Computed values

crystal  symmetry  theory  plasma frequency [eV]  Fermi-surface rms average of vF [×10⁵ m/s]  ρ0 × λ [×10⁻¹⁶ Ω m²]  ħω_p,min [eV]  maximum plasma frequency [eV]  best-axis ρλ [×10⁻¹⁶ Ω m²]
Ca3AgP  Pnma, orthorhombic  r²SCAN+rVV10  2.26  3.20  33.9  1.88  2.86  24.7